Calculated properties

At the r2SCAN level, orthorhombic C1 La1 Ti1 (Pmmn) (at the lattice parameters of LaScC) shows an electron-phonon mass enhancement parameter λ of 0.999 and a mean free path of electrons at 300 K of 1.736 nm.
At the r2SCAN level, orthorhombic Ni2 W1 (Cmcm) shows an electron-phonon mass enhancement parameter λ of 0.194 and a mean free path of electrons at 300 K of 10.54 nm.
According to PBEsol, Sr2Cu (Fm-3m) (on the lattice of Sr2Rh) (remark: doubtful) has an electron-phonon mass enhancement parameter λ of 0.925 and a mean free path of electrons at 300 K of 2.501 nm.
According to PBEsol, orthorhombic N4 Nb2 V1 Zr1 (Pmm2) (at the lattice parameters of ZrTaNb2N4) has an electron-phonon mass enhancement parameter λ of 0.565 and a mean free path of electrons at 300 K of 2.969 nm.
According to PBEsol, rhombohedral Ga2 N1 P1 (R3m) (+2% strain applied along the [1-100] axis) (remark: doubtful) has an electron-phonon mass enhancement parameter λ of 0.123 and a mean free path of electrons at 300 K of 29.05 nm.
According to r2SCAN, cubic As1 Mo6 Si1 (Pm-3) has an electron-phonon mass enhancement parameter λ of 0.527 and a mean free path of electrons at 300 K of 6.099 nm.
At the r2SCAN level, cubic Ca1 Zn2 (Fd-3m) shows an electron-phonon mass enhancement parameter λ of 0.489 and a mean free path of electrons at 300 K of 7.064 nm.
At the r2SCAN level, cubic Al1 La3 O1 (Pm-3m) (at the lattice parameters of La3SnO) shows an electron-phonon mass enhancement parameter λ of 0.298 and a mean free path of electrons at 300 K of 8.287 nm.